DFT results

rev-vdW-DF2 run on bare Cu(111), ordered monolayer of the thiol C11H24OS (R-SH → RS* + ½ H2, R = 11-hydroxyundecyl) (remark: this kind of calculation missed its lab check; without the metal adatoms that real thiolates bind) finished: packing density with the lowest energy per molecule among 3.64, 4.55 and 5.21 = 5.21 molecules/nm²
r²SCAN+rVV10 on rev-vdW-DF2 geometries run on pristine α-Al2O3(0001), ordered monolayer of the sulfonic acid C6H6O3S (R-SO3H → RSO3* + H*, R = phenyl, H* on a surface anion) (remark: this kind of calculation missed its lab check; at one density or more, includes a rearrangement of the surface) finished: packing density with the lowest energy per molecule among 2.56, 3.41 and 5.11 = 2.56 molecules/nm²
BEEF-vdW on rev-vdW-DF2 geometries run on bare monoclinic HfO2(-111), ordered monolayer of the thiol C4H10S (R-SH → RS* + H*, R = butyl, H* on a surface anion) (remark: this kind of calculation missed its lab check; at one density or more, protons moved, so the layer isn't quite the equation's product) finished: energetically most favourable coverage on a per-molecule basis, of 2.29 and 4.58 = 2.29 molecules/nm²